r²SCAN+rVV10 run on clean 2×1-reconstructed Si(001) surface, band of the bend of OH bonded to Si (mixed with the Si-O stretch of OH bonded to Si; one mode per cell) at the reacting site after the step H2O(g) → OH* + H* (at the two atoms of one dimer (bare Si and bare Si)), 2.4 nm² cell (remark: not checked against measurements; the product may have lower forms) finished: per-cell infrared absorption intensity for light polarized normal to the surface = 85 km/mol
rev-vdW-DF2 run on amorphous InGaZnO4 surface model (OH coverage = 6.9 nm⁻²), band of the scissor of CH2 bonded to C and N (mixed with the antisymmetric deformation of CH3 bonded to C; 2 modes per cell) at the reacting site before the step O-H* + O-SiH2(NEt2)* → (O)2SiH2* + HNEt2 (earlier: SiH2(NEt2)2 binds at O-H and loses NEt2 as HNEt2), 1.2 nm² cell (remark: not checked against measurements; one small patch, and a learned potential made the glass) finished: per-cell infrared absorption intensity for light polarized normal to the surface = 6.9 km/mol
DFT-PBEsol run on SiO2(101) (α-cristobalite, 4.9 single silanols/nm²), band of the Hf-N stretch of N bonded to two C and Hf (mixed with the rock of CH3 bonded to C; one mode per cell) at the reacting site before the step O-Hf(NEtMe)(OH)2* + H2O → O-Hf(OH)3* + HNEtMe (earlier: Hf(NEtMe)4 binds at O-H and loses NEtMe as HNEtMe, then H2O replaces the grafted group's NEtMe with OH, releasing HNEtMe (twice)), 1.6 nm² cell (remark: not checked against measurements; less sure, as it couples to atoms that were held) finished: per-cell infrared absorption intensity for light polarized normal to the surface = 16 km/mol
rev-vdW-DF2 run on hydroxylated α-Al2O3(0001) surface with 15.3 bridging OH groups per nm², band of the wag of CH2 bonded to two C (one mode per cell) at the reacting site after the step O-H* + Si(nPr)Cl3 → O-Si(nPr)Cl2* + HCl, 1.4 nm² cell (remark: not checked against measurements; the product may have lower forms) finished: per-cell infrared absorption intensity for light polarized normal to the surface = 0.1 km/mol
r²SCAN+rVV10 run on Ru(0001), with a quarter layer of O in hcp hollows (2×2), band of the antisymmetric deformation of CH3 bonded to three Ru (the higher in wavenumber of 2 such; one mode per cell) at the reacting site after the step AlMe3 → AlMe2* + Me*, 1.0 nm² cell (remark: not checked against measurements; the product may have lower forms) finished: per-cell infrared absorption intensity for light polarized normal to the surface = 0.3 km/mol
rev-vdW-DF2 run on bare molybdenum (110) substrate, band of the umbrella of CH3 bonded to Al and Mo (one mode per cell) at the reacting site after the step AlMe3 → AlMe2* + Me*, 1.1 nm² cell (remark: not checked against measurements; the product may have lower forms) finished: per-cell infrared absorption intensity for light polarized normal to the surface = 0.0 km/mol
r²SCAN+rVV10 run on NH2/NH-terminated β-Si3N4(0001) (6.0 NH2 nm⁻², 6.0 NH nm⁻²), band of the Si-N stretch of NH2 bonded to Si (mixed with the motion of the slab's own bonds; 4 modes per cell) at the reacting site after the step Mo(CO)6 → Mo(CO)5* + CO, 1.5 nm² cell (remark: not checked against measurements; the product may have lower forms) finished: per-cell infrared absorption intensity for light polarized normal to the surface = 70 km/mol
r²SCAN+rVV10 run on HfO2(-111) (monoclinic, hydroxylated, terminal OH 2.3/nm², bridging OH 2.3/nm²), band of the skeletal bend at W bonded to five F and two O (mixed with the skeletal bend at Hf bonded to F and six O; one mode per cell) at the reacting site after the step O-H* + WF6 → O-WF5* + HF, 1.3 nm² cell (remark: not checked against measurements; other bonds also changed, which the equation doesn't show; the product may have lower forms; less sure, as it couples to atoms that were held) finished: per-cell infrared absorption intensity for light polarized normal to the surface = 15 km/mol
DFT-PBEsol run on NH2/H-terminated AlN(10-10) (one NH2 on each surface Al, one H on each surface N), band of the bend of NH bonded to three Al (the 3rd highest in wavenumber of 4 such; 2 modes per cell) at the reacting site before the step N-H* + N-Hf(NH2)3* → (N)2Hf(NH2)2* + NH3 (earlier: HfCl4 binds at N-H and loses Cl as HCl, then NH3 replaces the grafted group's Cl with NH2, releasing HCl (three times)), 0.9 nm² cell (remark: not checked against measurements; another conformer than in r2SCAN+rVV10) finished: per-cell infrared absorption intensity for light polarized normal to the surface = 48 km/mol
rev-vdW-DF2 run on GaN(10-10), with one NH2 on each top Ga and one H on each top N, band of the Ga-N stretch of NH2 bonded to Ga (mixed with the antisymmetric Ga-N stretch of NH bonded to three Ga; 6 modes per cell), 1.0 nm² cell (remark: not checked against measurements) finished: per-cell infrared absorption intensity for light polarized normal to the surface = 86 km/mol
rev-vdW-DF2 run on 4H-SiC(0001), with one OH on each top Si atom, band of the Si-O stretch of O bonded to Hf and Si (one mode per cell) at the reacting site after the step O-H* + Hf(NMe2)4 → O-Hf(NMe2)3* + HNMe2, 1.0 nm² cell (remark: not checked against measurements; an idealized termination; the product may have lower forms) finished: per-cell infrared absorption intensity for light polarized normal to the surface = 35 km/mol
DFT-PBEsol run on Si0.5Ge0.5(100), with OH on each dimer's Si and H on its Ge, on alternate sides of the row, band of the O-H stretch of weakly hydrogen-bonded OH bonded to Si (2 modes per cell) at the reacting site after the step O-H* + SiMe3(NMe2) → O-SiMe3* + HNMe2, 1.2 nm² cell (remark: not checked against measurements; one random arrangement of the alloy; the product may have lower forms) finished: per-cell infrared absorption intensity for light polarized normal to the surface = 59 km/mol